First-principles data

GGA-PBEsol gives cesium hexafluorotitanate (P-3m1, #164) a calculated smallest direct gap of 5.082 eV.